DFT results

crystal	symmetry	system	theory	remark	result
Ti4RuFe3	I4/mmm	-	BLYP	-	density of states within about 0.4 eV of the Fermi energy 0.512 states/eV per atom
W-Pt compound WPt5	No. 123	-	OFR2	-	volume 15.2 Å³/atom
Cr2Te3 (chromium(III) telluride)	No. 148	-	MS-B86bl	doubtful: it includes the strain energy of another functional's geometry	formation enthalpy -0.33 eV atom⁻¹
zircon-type ytterbium arsenate	-	-3% [001] uniaxial strain	MS0	4f levels left out	hole effective mass mh* harmonically averaged over directions 2.717 m_0
calcium magnesium tungsten oxide CaMgW4O10	No. 38	-	r2SCAN+rVV10	doubtful: it includes the strain energy of another functional's geometry	formation enthalpy -2.11 eV atom⁻¹
Sc2In2P3F3	No. 5	-	evGW0@r2SCAN	-	calculated minimum direct band gap 1.667 eV
Rb2AuBr7	I4/mmm	-	DFT (r2SCAN)	doubtful	hole effective mass mh* harmonically averaged over directions 0.603 m_0
O (oxygen)	No. 136	-	r2SCAN+SOC	-	maximum spin magnetic moment on a single atom 0.834 Bohr magnetons; largest orbital moment magnitude on any atom 0.001 Bohr magnetons
Cs2CdGeTe4	I-42m	-	MACE-MPA-0 (machine-learned potential)	-	formation enthalpy -0.62 eV atom⁻¹
C4Cl3CoO4Ge	R3	-	rVV10	-	conduction-band effective mass 2.38 m_0
aluminum hafnium niobium oxide AlHf2NbO8	No. 119	-	BLYP	doubtful: it includes the strain energy of another functional's geometry	formation enthalpy -3.18 eV atom⁻¹
calcium cobalt nickel germanide CaCoNiGe2	No. 119	under biaxial strain of -3% in the (001) plane	DFT (PBEsol)	-	lattice strain Δd/d0 of the (001) planes 3.334 %